{"compound": "AuCrO2", "space_group": "C2/m, No. 12", "method": "DFT-LDA", "average nearest-neighbor distance at the 6-coordinate Au site [angstrom]": 2.596}
{"compound": "As4CsFe4Rb", "space_group": "C2/m, No. 12", "system": "without spin polarization", "method": "SCAN", "density of states N(E) averaged over approximately EF ± 0.2 eV [states/eV per atom]": 0.981}
{"compound": "GePbSn2", "space_group": "Pm, No. 6", "method": "GGA-PBE", "density of states N(E) averaged over approximately EF ± 0.4 eV [states/eV per atom]": 0.206}
{"compound": "CaH2O2", "system": "sheet", "method": "HSE", "ionisation energy [eV]": 6.04}
{"compound": "NbVN2", "space_group": "P-6", "system": "+3% biaxial strain in the (0001) plane", "method": "PET-OMat-S (machine-learned potential)", "strain energy per atom [meV per atom]": 36.72, "avg. in-plane stress (+ = tension) [GPa]": 18.86}
{"compound": "As2Mg4O9", "space_group": "P-3, No. 147", "system": "external pressure of 6 GPa", "method": "HSE03", "computed Eg [eV]": 2.99}
{"compound": "ZrMoN2", "space_group": "P-3m1", "method": "PET-OMat-S (machine-learned potential)", "B0 [GPa]": 258}
{"compound": "NbO5Ta", "space_group": "P2/m, No. 10", "system": "(100) in-plane biaxial strain of +1%", "method": "GGA-PBEsol", "mh* (harmonic average over directions) [m_e]": 1.774, "strain energy per atom [meV per atom]": 2.250, "avg. in-plane stress (+ = tension) [GPa]": 3.259}
{"compound": "C3Ge2", "space_group": "R3m, No. 160", "system": "(0001) in-plane biaxial strain of -2.25%, no out-of-plane cell relaxation", "method": "DFT-LDA", "density of states N(E) averaged over approximately EF ± 0.2 eV [states/eV per atom]": 0.120}
{"compound": "PbRuO3", "space_group": "Pm-3m", "method": "DFT-LDA", "density of states N(E) averaged over approximately EF ± 0.2 eV [states/eV per atom]": 0.726, "DOS spin polarization near EF [%]": 2.84, "highest spin magnetic moment among all atomic sites [Bohr magnetons]": 0.844}
{"compound": "AlIn2P3", "space_group": "P3m1, No. 156", "system": "(11-20) in-plane biaxial strain of +2%", "method": "GFN1-xTB (tight binding)", "strain energy per atom [meV per atom]": 7.177, "avg. in-plane stress (+ = tension) [GPa]": 2.334}
{"compound": "Fe2TaV", "space_group": "P4/mmm, No. 123", "method": "GGA-PBEsol", "ΔHf [eV/atom]": -0.18}
{"compound": "As3PZn6", "space_group": "R-3m, No. 166", "method": "PET-MAD-S 1.6 (machine-learned potential)", "remark": "without LO-TO splitting", "highest optical phonon frequency at Γ [cm^-1]": 278}
{"compound": "S5TaV", "space_group": "I4mm, No. 107", "system": "external pressure of 4 GPa", "method": "GGA-PBEsol", "unit-cell parameter a [angstrom]": 6.245, "lattice parameter c [angstrom]": 10.28, "theoretical density [g/cc]": 3.247, "average nearest-neighbor distance [angstrom]": 2.165, "d_min(V–first shell) [angstrom]": 2.096, "maximum distance from V to its first-shell neighbors [angstrom]": 2.190}
{"compound": "O8Si3Sn", "space_group": "C2/m, No. 12", "method": "r²SCAN", "remark": "doubtful: it includes the strain energy of another functional's geometry", "ΔHf [eV/atom]": -2.55}
{"compound": "Ge2Sc2Se2Te3", "space_group": "Cm", "method": "MACE-MPA-0 (machine-learned potential)", "ΔHf [eV/atom]": -0.80}